r2SCAN predicts that B replacing Si at the (011) twin boundary of C54-type TiSi2 (0.88 solute atoms nm⁻², cell setting with a shortest and c longest) (remark: not checked against measurements) has an energy of segregation from the same kind of site in bulk TiSi2 to the most stable site (negative if bound) of -0.58 eV.